Simulation summary

chlorine-covered silicon (001) 2×1 surface, reaction SiH3(g) + Cl* → SiH3Cl(g) (abstraction by a radical) at a surface Si atom, A = 2.36 nm² per surface cell by HSE06-D3(BJ)//r²SCAN+rVV10 with a ωB97M-V cluster correction (remark: not checked against measurements) -> adsorption energy before reaction (negative if bound) -0.15 eV, reaction energy from separated reactants to separated products -0.54 eV, reaction energy ΔE, separated reactants → adsorbed products (before desorption) -0.84 eV, product desorption energy 0.31 eV